DFT results

## hydrogenated amorphous silicon carbonitride (SiCN:H) with 21% H (modelled as Si46N32C26H28), reaction Si-H + HBr → Si-Br + H2 of one molecule with one Si-H bond, at one 1.49 Å bond picked for a low transition state, with the attacked Si bonded to H at 1.49, N at 1.81, C at 1.94 and C at 2.13 Å, and the leaving H to 1 Si
rev-vdW-DF2 on r²SCAN+rVV10 geometries results
remark: the same calculation in r2SCAN+rVV10 missed its lab check on reaction energies; the glass is a bond-switching model; this glass's gap and easiest reactions may be those of defects
reaction energy (from the free gas and the empty glass, with the by-product removed to the gas, negative if favourable): -0.83 eV

## a-GaZnO (Ga:Zn = 1:1), O atom (bonded to 2 Ga and 1 Zn; 2.78 Å from the defect) at interstitial H (charge +1; as a hydroxyl; nearest metals Ga at 2.4 Å, Zn at 2.4 Å, Ga at 2.7 Å, Ga at 2.7 Å and Zn at 2.9 Å)
r2SCAN results
remark: not checked against measurements; a learned potential made the glass; includes a lasting rearrangement of the glass; without the cell's charged background, about 0.2 eV higher per unit of positive charge; with the core hole its sign may differ
initial-state O 1s binding-energy shift (relative to its element's mean in the defect-free film): 0.47 eV
initial-state O 1s binding-energy shift (relative to the same atom without the defect): 0.08 eV

## reaction of the SiGe model cluster SiH(GeH3)2-GeH3 with HF2⁻ and NH4⁺ in water that breaks the Si–Ge bond, associative route in 1 M pre-associated etchant with 3 extra explicit solvent waters
ωB97M-V/C-PCM//B3LYP-D4 results
remark: this method missed its lab check; ωB97M-V's barriers for Ge and SiGe are far above those from measured etch rates
Gibbs energy barrier at 25 °C (largest rise from the reactants or any minimum reached first): 100.1 kJ/mol
log10 of the Eyring rate per bond in s⁻¹ (25 °C, 1 mol/L of preassociated etchant): -4.7

## a-InGaO (In:Ga = 1:2), Ga atom (neighbours O at 1.83, 1.83 and 1.91 Å; nearest metal Ga at 2.68 Å; 4.28 Å from the defect) with the most spin in its sphere at an O vacancy holding one H (charge 0; as H on metal; the missing O was bonded to 4 Ga; nearest metals Ga at 1.7 Å, Ga at 2.0 Å, Ga at 2.1 Å, Ga at 2.1 Å and Ga at 3.3 Å)
r2SCAN results
remark: not checked against measurements; a learned potential made the glass; this method's Ga and In couplings were 30 to 70% too small in two measured radicals; the isotropic part lacks core polarization; this form is never the stable one in HSE06
isotropic ⁶⁹Ga hyperfine coupling: 1549 MHz
principal ⁶⁹Ga hyperfine value (smallest in size): 1479 MHz
principal ⁶⁹Ga hyperfine value (middle in size): 1485 MHz
principal ⁶⁹Ga hyperfine value (largest in size): 1683 MHz

## a free-standing (-111) film of 3 cation layers cut from monoclinic (P21/c) HfO2, with 4 H2O taken up on each face per 44 Å² cell
r²SCAN+rVV10 results
remark: not checked against measurements; some molecules are loosely bound and turn easily; sensitive to the arrangement of H
magnitude of the difference between its faces' vacuum levels: 0.00 eV

## amorphous In-Ga-Zn oxide (In:Ga:Zn = 5:1:3), O atom (bonded to 1 In, 1 Ga and 1 Zn at 1.85 to 2.07 Å), defect-free, quenched sample 6
LAK on r²SCAN geometries results
remark: such values missed their lab check; a learned potential made the glass
quadrupole coupling C_Q of ¹⁷O: 3.75 MHz

## α-aluminum oxide (R-3c), W-on-Al substitution, M_tot = 3 μ_B at q = 0, M_tot = 2 μ_B at q = -1
r²SCAN + one-dimensional multiphonon theory with HSE06 coupling results
remark: a lower state was found; other routes probably dominate; such values missed their lab check badly, and real capture can be far faster
direct multiphonon capture cross-section at 300 K (electron capture at charge 0): 1.5e-17 cm²

## amorphous Ga-Zn oxide (Ga:Zn = 2:1), O atom (bonded to 2 Ga and 1 Zn; 2.80 Å from the defect) at interstitial H (charge -1; as a hydroxyl; nearest metals Ga at 2.4 Å, Zn at 2.5 Å, Ga at 2.7 Å, Zn at 2.8 Å and Ga at 2.9 Å)
r2SCAN results
remark: not checked against measurements; a learned potential made the glass; metals trap two of the electrons; includes a lasting rearrangement of the glass; without the cell's charged background, about 0.2 eV higher per unit of positive charge; with the core hole its sign may differ
initial-state O 1s binding-energy shift (relative to its element's mean in the defect-free film): -0.28 eV
initial-state O 1s binding-energy shift (relative to the same atom without the defect): -0.30 eV

## gaseous YCl2(OSiMe3)⁺, doublet, cation of: dichloro(trimethylsiloxo)yttrium
ωB97X-D3(BJ) results
Hirshfeld charge on the Y atom: 0.99 e
Hirshfeld charge on each Cl atom: -0.25 e
Hirshfeld charge on the trimethylsiloxo ligand: 0.51 e
Hirshfeld spin population on the Y atom: 0.00
Hirshfeld spin population on each Cl atom: 0.00
Hirshfeld spin population on the trimethylsiloxo ligand: 0.99

## oxygen-assisted abstraction RhCl(CO)2* + O* → RhCl(CO)* + CO2* on Rh(211) precovered with 7.5 O per nm², slab area 1.07 × 10⁻¹⁴ cm² per cell
harmonic transition-state theory on rev-vdW-DF2 results
remark: this method missed its lab check on clean surfaces' barriers; the layer rearranges into a higher form than its reference, and a lower one may exist; the barrier may be too high, as the path starts above the reactants' lowest state; the barrier may be too low, as DFT didn't follow the whole path; may be too fast, as any rise to the separated fragments isn't counted
log10 of the forward rate constant in s⁻¹ (200 °C, per site at unit coverages): -4.6
log10 of the forward rate constant in s⁻¹ (300 °C, per site at unit coverages): -1.4
log10 of the forward rate constant in s⁻¹ (400 °C, per site at unit coverages): 0.8

## monoclinic Hf0.5Zr0.5O2 (P21/c) alloyed with Mg and Nb at 6.25% and 12.5% of the metal sites, respectively, zero pressure, one Hf13Zr13Nb4Mg2O64 SQS
PBEsol results
remark: not checked against measurements
theoretical band gap (counting any defect levels): 3.05 eV

## the reaction TiF4* → TiF3* + F* on Al-terminated Al3Ti(110) precovered with 17.1 Al per nm², 1.4 nm² cell
harmonic transition-state theory on rev-vdW-DF2 results
remark: this method missed its lab check on clean surfaces' barriers; a structure isn't fully relaxed; DFT didn't follow the whole path; may be too fast, as any rise to the separated fragments isn't counted
log10 of the forward rate constant in s⁻¹ (200 °C): 11.4
log10 of the forward rate constant in s⁻¹ (300 °C): 11.6
log10 of the forward rate constant in s⁻¹ (400 °C): 11.7
log10 of the reaction probability per collision from the gas (300 °C): -0.5

## solid Fe(C16H28P)2 (C16H28P has SMILES CCCc1[p-]c(CCC)c(CCC)c1CCC), molecular crystal, SG P21/c, 4 f.u./primitive cell, disordered structure treated as ordered
r²SCAN+rVV10//rev-vdW-DF2 results
remark: the same calculation in rev-vdW-DF2 missed its lab check on differences between like compounds
static sublimation energy (no vibrations): 184.7 kJ/mol
sublimation enthalpy at 298 K (estimated as the static energy minus 2RT): 179.7 kJ/mol

## aqueous-phase [Sr(C6H4O2)(OH)(H2O)6]−, distorted capped square antiprismatic, singlet, ligand bound by 2 phenolic O; ligand, in any protonation state: catecholate
ωB97M-V/SMD//B3LYP-D4 with no outer waters results
lowest Wiberg bond order from Sr to the ligand's phenolic O: 0.04
highest Wiberg bond order from Sr to the ligand's phenolic O: 0.06
lowest Wiberg bond order from Sr to water: 0.04
highest Wiberg bond order from Sr to water: 0.05
Wiberg bond order from Sr to hydroxide: 0.04

## bare Cu(111) surface, C atom (bonded to O and Ru) of intact adsorbed tricarbonyl(1,3-cyclohexadiene)ruthenium, adsorbed at a surface density of 1.14 × 10¹⁴ per cm²
RPBE ΔSCF on r²SCAN+rVV10 geometries results
remark: not checked against measurements; partly dissociated, with a bond stretched by over 18%; at best metastable, as a reacted form is lower
core-level C 1s binding-energy shift (relative to C bonded to O and Ru in gaseous Ru(chd)(CO)3, after adding the adsorbate-free surface's work function): -1.90 eV

## MoS2/α-In2Se3 heterostructure (monolayer on polar monolayer), √7×√7 on 2×2 cells, rotated by 19°, the polar layer strained to fit, the polar layer's dipole away from MoS2, which lies on its sixfold side
rev-vdW-DF2 results
remark: not checked against measurements; sensitive to the choice of valence shells
interlayer binding energy: 16.07 meV/Å²
interlayer spacing between the facing atomic planes: 3.210 Å

## Ga2O3 with an amorphous structure, Ga atom (bonded to 4 O at 1.83 to 1.96 Å), no defects, quench #5
LAK on r²SCAN geometries results
remark: such values missed their lab check; a learned potential made the glass
quadrupole coupling C_Q of ⁷¹Ga: 23.0 MHz

## α-quartz silicon dioxide, F-on-O substitution paired with a Hf-on-Si substitution, charge 0, spin 1/2, about C1 symmetry, nucleus: Hf with 3 O at 1.91 to 1.92 Å and 1 F at 1.99 Å, part of the defect, 2.94 Å from the atom with the most spin
r²SCAN on HSE06 geometries results
remark: this charge is never the stable one; the isotropic part lacks core polarization
isotropic ¹⁷⁷Hf hyperfine coupling a: 157 MHz
axial ¹⁷⁷Hf hyperfine coupling b (A∥ = a + 2b): 16.7 MHz

## Mn diffusing along the Σ11 (113)[1-10] STGB of fcc Ir
PBEsol results
remark: the same calculation in r2SCAN missed its lab check
activation energy including any defect formation (along [1-10]): 2.90 eV
activation energy including any defect formation (along [33-2]): 4.26 eV
activation energy in the easiest direction minus the bulk's: -1.65 eV
activation energy in the easiest direction minus the bulk's, plus the segregation energy: -1.70 eV

## fluorinated ZnO(10-10) (wurtzite) with F at 11.9 per nm², surface F atom (bonded to 3 Zn; 3.0 Å below the adsorbate-free surface's top heavy atom; one of 2 alike) beside reacted BCl3 (split into BCl2 (on O) and Cl (on Zn)), adsorbed at a surface density of 0.75 × 10¹⁴ per cm²
HSE06 ΔSCF on r²SCAN+rVV10 geometries results
remark: its lab check passed, but had no case like this; the surface is metastable, as it has a lower form; other products may be lower
core-level F 1s binding energy (from the vacuum level of the adsorbate-free surface, calibrated to one measured line): 691.11 eV

## zinc-blende gallium(III) arsenide (F-43m), Cu-on-Ga substitution paired with a Sn-on-Ga substitution, charge -1, atom: As with 1 Cu at 2.35 Å, 2 Ga at 2.44 Å and 1 Sn at 2.58 Å, 2.3 Å from the defect
r2SCAN results
Bader charge of As (ground state): -0.56 e
change in the Bader charge of As (from the perfect crystal): 0.11 e

## step MoBr4* + H* → MoBr3* + HBr* on Mo5Si3(110) with Si termination
r²SCAN+rVV10//rev-vdW-DF2 results
remark: the same calculation in rev-vdW-DF2 missed its lab check; the path's real top is probably higher; only an estimate, as no saddle converged
activation barrier from the separately adsorbed reactants: 2.73 eV

## Sb at the Σ17 (530)[001] symmetric tilt grain boundary in bcc Mo, substituting for Mo 0.5 Å from the boundary plane, one solute atom per 0.87 nm²
r2SCAN results
remark: this method missed its lab check
segregation energy from a substitutional site in bulk Mo (negative if bound): -0.49 eV

## bare hexagonal La2O3(0001) surface, O atom (bonded to C, and to 2 La of the surface) of intact adsorbed HCOOH, adsorbed at a surface density of 0.83 × 10¹⁴ per cm²
HSE06 ΔSCF on r²SCAN+rVV10 geometries results
remark: its lab check passed, but had no case like this; the substrate's O line converged slowly; at best metastable, as a reacted form is lower; a bond of the surface opens; a little less sure, as it converged slowly
core-level O 1s binding-energy shift (relative to the substrate's own line): 2.05 eV